Simulation summary

Q: What does ωB97X-D3(BJ) give for gaseous BBr3⁺ (doublet, cation of: boron tribromide)?
A: The vibrational zero-point energy is 0.158 eV.

Q: What does ωB97X-D3(BJ) give for gaseous Ti(NMe2)2(OH)2⁺ (doublet, cation of: bis(dimethylamido)dihydroxotitanium)?
A: The vibrational zero-point energy is 5.158 eV.